First-principles data

According to DFT-HSE06, Ag2ZnIn (R3m) has a density of electronic states g(E) within roughly 0.2 eV on either side of the Fermi level of 0.251 states/eV per atom and a Fermi-surface average of v$_{F}$ of 13.01 10⁵ m/s.
According to MS-B86bl, Zr4AlAsN2 (P-6m2) has a density of electronic states g(E) within roughly 0.2 eV on either side of the Fermi level of 0.329 states/eV per atom.
At the DFT-r2SCAN level, TiTaNb2 (F-43m) (on the lattice of TiTaW2) shows a density of electronic states g(E) within roughly 0.2 eV on either side of the Fermi level of 1.587 states/eV per atom and a Fermi-surface average of v$_{F}$ of 4.565 10⁵ m/s.
According to DFT-r2SCAN, trigonal PbSi$_{2}$CGe$_{2}$ (P3m1, no. 156) ((11$\bar{2}$0)-plane biaxial strain: +1%) has a density of electronic states g(E) within roughly 0.2 eV on either side of the Fermi level of 0.048 states/eV per atom, an energy relative to the unstrained structure of 2.362 meV atom⁻¹ and a half-trace of the in-plane stress tensor (compression negative) of 1.831 GPa.